Simulation summary

## PtIr (space group No. 141), (001) slab, t_film = 11.6 Å
DFT-HSE06 results
remark: doubtful: it includes the strain energy of another functional's geometry
surface energy γ: 2.74 J m⁻²

## Zn2MgS3 (space group No. 119), neutral S vacancy defect (Vac_S) (next to 4 Zn), pure-element reservoirs, 30-atom supercell
DFT-r2SCAN results
E_form: 4.18 eV

## AlNiLaMg (space group No. 36), (110) slab, t_film = 11.9 Å
DFT-PBEsol results
surface energy γ: 1.33 J m⁻²

## ThBrCl (space group No. 11), S on the Br site (S_Br), on 1 of 8 sublattice sites
rVV10 results
substitution energy: 0.16 eV

## Cd5S3SeTe (space group No. 44), (100) slab, t_film = 8.5 Å
DFT-r2SCAN results
calculated Eg: 1.44 eV

## AlGaSe3 (space group No. 161)
TASK results
hole effective mass (harmonic mean over directions): 0.509 m₀

## L10 PtV, (101) slab, t_film = 19.8 Å
DFT-HSE06 results
remark: doubtful: it includes the strain energy of another functional's geometry
surface energy γ: 2.65 J m⁻²

## YSc2Al3N6 (space group P2/m)
PET-MAD-S 1.6 (machine-learned potential) results
bulk modulus K: 177 GPa